Simulation summary

| compound | case | theory | remark | result |
|---|---|---|---|---|
| clean (0001) facet of Ru | reaction RuO4 → RuO3* + O* at a full inhibitor layer of hexafluoroacetylacetone (enol) (bound by Hhfac → C5HO2F6* + ½ H2; 2.5 per nm²), less one molecule per cell,, 1.57 nm² cell, gas at 10 Pa | transition-state theory on r²SCAN+rVV10 | not checked against measurements; from a constrained structure, not a true saddle; the inhibitors move aside, over an unknown barrier; with estimated vibrations | kB T² d ln k/dT for the reaction from the adsorbed state at 250 °C 0.43 eV; log10 of the pre-exponential factor for the reaction from the adsorbed state in s⁻¹ at 250 °C 13.2; log10 of the first-order rate constant for reaction of the adsorbed species, in s⁻¹, at 250 °C 9.1; log10 of the rate constant of the reverse reaction in s⁻¹ at 250 °C 3.9; decadic logarithm of the reaction probability per incident molecule at 250 °C 0.0 |
| clean TiN(100) surface | reaction [C2H3O2]* + Ru(EtCp)(dmpd) → dmpd* + [C2H3O2]Ru(EtCp)* (Ru(EtCp)(dmpd) = (2,4-dimethylpentadienyl)(ethylcyclopentadienyl)ruthenium) at a full inhibitor layer of acetic acid (bound by AcOH → C2H3O2* + ½ H2; 5.6 per nm²), 1.78 nm² cell, gas at 10 Pa | transition-state theory on optB88-vdW//r²SCAN+rVV10 | not checked against measurements; from a constrained structure, not a true saddle; its electronic state is in doubt; with estimated vibrations | kB T² d ln k/dT for the reaction from the adsorbed state at 250 °C 5.60 eV; log10 of the first-order rate constant for reaction of the adsorbed species, in s⁻¹, at 250 °C -40.4 |